DFT results

Task: estimate the DFT (r2SCAN) result for V₂Cr₂Al₅ (No. 71) (+1% isotropic strain within the (001) plane).
Answer: net magnetic moment μ 0.17 Bohr magnetons per atom

Q: What does DFT-PBEsol give for Ag2CoI4 (P-42m) (spins parallel)?
A: The net magnetic moment μ is 0.43 Bohr magnetons per atom.

Q: What does hybrid DFT (HSE06) give for Zr₂Nb₃CrN₆ (No. 156)?
A: The net magnetic moment μ is 0.16 Bohr magnetons per atom.

Task: estimate the hybrid DFT (HSE06) result for MnO (Cm) (at 8 GPa).
Answer: net magnetic moment μ 0.00 Bohr magnetons per atom

Task: estimate the MS-PBEl result for CoAl₆ (No. 166) (AFM stacking of FM (0001) layers).
Answer: net magnetic moment μ 0.00 Bohr magnetons per atom

Task: estimate the hybrid DFT (HSE06) result for Fe₂Ga (No. 164).
Answer: net magnetic moment μ 1.78 Bohr magnetons per atom

Q: What does rev-vdW-DF2 give for HfVPt₂S₈ (No. 10)?
A: The net magnetic moment μ is 0.09 Bohr magnetons per atom.

Q: What does DFT (r2SCAN) give for VFe₆Ni₇ (No. 123)?
A: The net magnetic moment μ is 1.48 Bohr magnetons per atom.